Computed values

Rb2OsF2Cl4 (C2/m), neutral F interstitial, 36-atom cell
functional: PBEsol
net μ_spin per cell: 9 μB
maximum site-projected spin moment: 1.169 μB